{"formula": "TiIrBe2", "sg": "Fm-3m", "xc": "DFT (r2SCAN)", "remark": "+2.30 eV and +1.67 eV on other faces", "r²SCAN adsorption energy difference ΔE_H* − ΔE_N* [eV]": 1.482}
{"formula": "Ca2Mg2As3", "sg": "C2/m", "xc": "DFT (r2SCAN)", "atomic volume [Å³/atom]": 23.7}